Computed values

- O<sub>2</sub>Ti, (101) film, thickness ≈ 10 Å, Se substituted for the outermost O: LAK conduction band minimum below the vacuum level 5.47 eV
- PtSiV, (110) film, ≈8-Å-thick layer with the outermost Si substituted by Pb, indices in the ordered crystal's lattice basis: RPBE conduction band minimum below the vacuum level 4.21 eV
- BiSSbTe<sub>2</sub> (No. 160), sheet, 1L: HSE06 (remark: doubtful: the step to a band edge, which was taken from another method's bands, may not hold here) conduction band minimum below the vacuum level 4.73 eV
- (11-20) hexagonal antiperovskite Ba<sub>3</sub>NSb surface, 11.4 Å slab: PBE conduction band minimum below the vacuum level 2.03 eV
- (11-20) GaMgO<sub>4</sub>Sc surface (No. 160), 8.3 Å slab: PBE conduction band minimum below the vacuum level 2.72 eV
- HfPtSSe3 (Pm), sheet, 2 layers: LDA (remark: doubtful) conduction band minimum below the vacuum level 5.04 eV
- Mo3Te5Se, sheet: HSE06@PBE (remark: doubtful) conduction band minimum below the vacuum level 3.49 eV
- (010) AsGaIn<sub>2</sub>Sb<sub>2</sub> surface (No. 44), 20.2 Å slab: HSE06 conduction band minimum below the vacuum level 4.54 eV
- (010) AuCuIn<sub>2</sub>O<sub>4</sub> surface (No. 12), 5.0 Å slab: PBEsol conduction band minimum below the vacuum level 4.39 eV
- GaAlO3, (0001) film, about 9 Å thick: r2SCAN conduction band minimum below the vacuum level 2.72 eV
- (100) orthorhombic GeMgN<sub>2</sub> surface (No. 33), 11.0 Å slab: HSE06@PBE conduction band minimum below the vacuum level 3.10 eV
- w-BN (P63mc), (10-10) surface, 8.8 Å film: PBEsol conduction band minimum below the vacuum level 2.55 eV; vs observed: BN (cubic, F-43m): electron affinity = -0.3 eV
- θ-Al2O3 (C2/m), (100) surface, 17.4 Å film: PBE conduction band minimum below the vacuum level 2.57 eV; vs observed: Al2O3 (amorphous): electron affinity = 3 eV
- ZnSiAsSb, (11-20) film, about 8 Å thick (on the ordered crystal's own axes), with P for the outermost As: PW91 conduction band minimum below the vacuum level 4.60 eV
- (100) O<sub>4</sub>TaY surface (No. 119), 4.0 Å slab: PBEsol conduction band minimum below the vacuum level 2.72 eV
- (110) cubic AlCs<sub>3</sub>F<sub>6</sub> surface, 6.5 Å slab: LDA conduction band minimum below the vacuum level 1.57 eV